DFT results

crystal  space group  case  method  formation energy [eV]
Nb2 S1 Se3  No. 156  neutral Nb monovacancy (next to 6 Se), vs. pure elements, 24 atoms/cell  r²SCAN+D3(BJ)  4.60